Calculated properties

film of InP3 on GaN(000-1) by r²SCAN with HSE06 band edges (remark: this method failed its lab check) → electron barrier 1.04 eV, hole barrier 2.12 eV
hexagonal NiPt3 (space group No. 187) by r2SCAN → magnetisation 0.36 T, spin polarisation at Fermi level -6 %
tetragonal Ag2HgO2 (space group No. 96) by GW (G0W0@r²SCAN) → computed band gap 1.4 eV
tetragonal SrCoAuP (space group No. 129), 197Au Mössbauer spectrum by r2SCAN → quadrupole splitting (Au) 4.24 mm/s, field gradient Vzz (Au) 40.0 ×10²¹ V/m², field gradient's asymmetry (Au) 0.00
monoclinic La2NiAu (space group No. 11) by r2SCAN → quadrupole coupling size (Au) 322 MHz, highest NQR line (Au) 167 MHz
monoclinic Ba2Sn2Ge (space group No. 12) by r2SCAN → elastic constant (C22) 58.4 GPa
tetragonal BaCa2Cu (space group No. 123) by r2SCAN → plasma frequency 2.71 eV, rms Fermi velocity 4.67 ×10⁵ m/s, resistivity times mean free path 37.4 ×10⁻¹⁶ Ω m², lowest plasma frequency 0.84 eV, highest plasma frequency 3.26 eV, resistivity times mean free path along best axis 26.7 ×10⁻¹⁶ Ω m²
rhombohedral Ba2NiCu2 (space group No. 166) by r²SCAN+rVV10 → quadrupole coupling size (Ni) 10.2 MHz, highest NQR line (Ni) 5.09 MHz
Fm-3m Ir(100) on I4mm Pb2ZrTiO6(110) [perovskite (100)] by r²SCAN+rVV10 with HSE06 band edges (remark: this method failed a lab check: a barrier's change between two metals on one substrate) → electron barrier 1.31 eV
hexagonal SrAgAs (space group No. 194) by HSE06+SOC → undoped Seebeck coefficient (300 K) -276 μV/K, undoped Seebeck coefficient (600 K) -161 μV/K, undoped Seebeck coefficient (900 K) -89 μV/K
orthorhombic CuAuSb2 (space group No. 38), 197Au Mössbauer spectrum by r2SCAN → quadrupole splitting (Au) 1.68 mm/s, field gradient Vzz (Au) 15.8 ×10²¹ V/m², field gradient's asymmetry (Au) 0.01
Au2GaBi (space group Pmmn) by r2SCAN → universal anisotropy index 1.6
AuTe2Cl (space group Cmcm), 197Au Mössbauer spectrum by r²SCAN+rVV10 → quadrupole splitting (Au) 2.26 mm/s, field gradient Vzz (Au) 20.8 ×10²¹ V/m², field gradient's asymmetry (Au) 0.38
monoclinic LiLa2NbO6 (space group No. 14) by GW (G0W0@r²SCAN) → computed band gap 5.4 eV
ZnGaON (space group Pca21), C on O's site by r²SCAN with HSE06 band edges → unpaired electrons (charge +4) 0.00
AlSb(100)/CuInTe2(001) stack, fit 3 by r²SCAN+rVV10 → work of separation 1.60 J/m²
tetragonal Rb4AuO4 (space group No. 87), 197Au Mössbauer spectrum by r2SCAN → quadrupole splitting (Au) 0.77 mm/s, field gradient Vzz (Au) 7.30 ×10²¹ V/m², field gradient's asymmetry (Au) 0.00
Bi2Se3/PbI2 vdW heterojunction by r²SCAN+rVV10 with HSE06 band edges → electron barrier from the lower sheet into the upper -1.141 eV
Ag3AsSe4 (space group I-42m), holes by HSE06+SOC → highest power factor over relaxation time (with a coefficient of at least 100 microvolt per K, 300 K) 11 ×10¹⁰ W/(m K² s)
monoclinic SrAuSbSe3 (space group No. 11), 197Au Mössbauer spectrum by r²SCAN+rVV10 → quadrupole splitting (Au) 3.26 mm/s, field gradient Vzz (Au) 30.2 ×10²¹ V/m², field gradient's asymmetry (Au) 0.30
tetragonal scheelite BiVO4 (space group I41/a), Sn on Bi's site by r²SCAN with HSE06 band edges → classical barrier to nonradiative capture (hole capture at charge -1) 0.38 eV
orthorhombic RhSbS3 (space group No. 62), S vacancy (V_S), Wyckoff site 4c, atomic coordinates 0.17, 0.25, 0.49 by HSE06 → transition level above valence band (+2/0) 0.34 eV, transition level below conduction band (+2/0) 0.90 eV, transition level above valence band (0/-2) 0.67 eV, transition level below conduction band (0/-2) 0.57 eV
Ba2PtH6 (space group Cmce), at 300 K by r2SCAN → lattice thermal conductivity within one 100 nm grain (a) 1.7 W/(m K)
tetragonal Hf2Bi (space group No. 139) by r2SCAN → net magnetic moment 0.0 μB/atom
antiperovskite Sr3SnO, F substitutional on O (F_O), at the chemical potential limit most favorable to the defect by r²SCAN+rVV10 with HSE06 band edges (remark: further charges may be stable) → formation energy with Fermi level in mid gap 0.28 eV
cubic Ba2MgFeO6 (space group No. 225) by r2SCAN → Curie temperature 159 K, mean field temperature 178 K, Curie Weiss temperature 178 K, magnon bandwidth 26 meV, spin wave stiffness 221 meV Å², exchange stiffness 2.8 pJ/m
K (space group Im-3m) by MS2 → elastic constant C33 4.1 GPa
BaLa2TiN4 (space group Cmcm) by HSE06+SOC → undoped conductivity over relaxation time (a, 900 K) 0.00011 ×10¹⁸ per Ω m s, undoped conductivity over relaxation time (b, 900 K) 7.3e-05 ×10¹⁸ per Ω m s, undoped conductivity over relaxation time (c, 900 K) 7.6e-05 ×10¹⁸ per Ω m s
Sc2AuSi3 (space group Fmmm), 197Au Mössbauer spectrum by r2SCAN → quadrupole splitting (Au) 0.68 mm/s, field gradient Vzz (Au) 6.38 ×10²¹ V/m², field gradient's asymmetry (Au) 0.23
monoclinic AgPSe3 (space group No. 12), p-type carriers by HSE06+SOC → Seebeck coefficient at 900 K (doping 1e+18 per cm³) 761 μV/K, Seebeck coefficient at 900 K (doping 1e+19 per cm³) 565 μV/K, Seebeck coefficient at 900 K (doping 1e+20 per cm³) 367 μV/K, Seebeck coefficient at 900 K (doping 1e+21 per cm³) 176 μV/K
rhombohedral Ba2PbB6O12 (space group No. 167), temp. 300 K by r2SCAN → median free path (heat carriers) 19 nm, median lifetime (heat carriers) 6.2 ps
bromargyrite (AgBr), r2SCAN-optimized structure by G0W0@r²SCAN → computed least direct gap 4.12 eV; vs observed: AgBr (phase not stated): smallest direct gap = 4.44 eV (4.2 K, exciton peak plus binding energy, optical absorption)